compound	space group	system	theory	remark	result
4H-silicon carbide	-	vacant C site adjacent to Ti substituting for Si (VC–TiSi), charge-state-specific ground-state geometry	DFT-r2SCAN	not checked against measurements	relaxation volume in charge state +2 with the Fermi level at the valence band maximum 1.8 Å^3; charge-state +2 relaxation volume, Fermi level pinned to the conduction band edge 2.5 Å^3; slope of defect formation energy vs. (001) biaxial tensile strain, charge state +2, Fermi level at VBM -160 meV/%; minimum ∂E_form/∂ε over orientations, uniaxial tension along [100] with lateral relaxation, charge state +2, Fermi level at Ev -81 meV/%; max. dE_f/dε over orientations (uniaxial stress ∥ [100], tensile ε > 0, q = +2, EF = E_VBM) -31 meV/%
monoclinic hafnium oxide	No. 14	Zr substituting for Hf adjacent to S substituting for O (ZrHf–SO), charge-state-specific ground-state geometry	DFT-r2SCAN	not checked against measurements	relaxation volume in charge state +2 with the Fermi level at the valence band maximum 7.2 Å^3; charge-state +2 relaxation volume, Fermi level pinned to the conduction band edge 8.9 Å^3; slope of defect formation energy vs. (001) biaxial tensile strain, charge state +2, Fermi level at VBM -210 meV/%; slope of defect formation energy vs. tensile strain, uniaxial stress along [100], charge +2, Fermi level at the valence band edge -10 meV/%
wurtzite GaN	P63mc	Cd on Ga's site next to Si on Ga's site, in its lowest form at each charge	DD-r²SCAN	not checked against measurements	relaxation volume ΔV_rel of the 0 charge state 2.9 Å^3; slope of the defect formation energy versus biaxial strain in the (001) plane (tensile positive) for charge state 0 -69 meV/%; lowest slope of formation energy vs. tensile strain among defect orientations, uniaxial stress along [100], charge 0 -39 meV/%; highest slope of formation energy vs. tensile strain among defect orientations, uniaxial stress along [100], charge 0 -14 meV/%
α-Al2O3	R-3c	Ca on Al's site next to Ge on Al's site, in its lowest form at each charge	DFT-HSE06	not checked against measurements	relaxation volume ΔV_rel of the 0 charge state 13.0 Å^3; slope of the defect formation energy versus biaxial strain in the (001) plane (tensile positive) for charge state 0 -407 meV/%; strain coefficient of the formation energy for uniaxial stress along [100], tension positive, charge state q = 0 -143 meV/%
silicon (Si)	-	substitutional In adjacent to substitutional In (InSi–InSi), charge-state-specific ground-state geometry	DD-r²SCAN	-	relaxation volume in charge state -1 with the Fermi level at the valence band maximum 22.2 Å^3; charge-state -1 relaxation volume, Fermi level pinned to the conduction band edge 25.0 Å^3; slope of defect formation energy vs. (001) biaxial tensile strain, charge state -1, Fermi level at VBM -174 meV/%; minimum ∂E_form/∂ε over orientations, uniaxial tension along [110] with lateral relaxation, charge state -1, Fermi level at Ev -114 meV/%; max. dE_f/dε over orientations (uniaxial stress ∥ [110], tensile ε > 0, q = -1, EF = E_VBM) -49 meV/%
monoclinic ZrO2	P21/c	Ti on Zr's site next to a vacancy of O, in its lowest form at each charge	DD-r²SCAN	not checked against measurements	relaxation volume in charge state +1 with the Fermi level at the valence band maximum -4.1 Å^3; charge-state +1 relaxation volume, Fermi level pinned to the conduction band edge -3.8 Å^3
aluminum nitride (AlN)	-	vacant N site adjacent to Be substituting for Al (VN–BeAl), charge-state-specific ground-state geometry	DD-r²SCAN	not checked against measurements	relaxation volume ΔV_rel of the 0 charge state -4.7 Å^3; slope of the defect formation energy versus biaxial strain in the (001) plane (tensile positive) for charge state 0 65 meV/%; lowest slope of formation energy vs. tensile strain among defect orientations, uniaxial stress along [100], charge 0 -1 meV/%; highest slope of formation energy vs. tensile strain among defect orientations, uniaxial stress along [100], charge 0 71 meV/%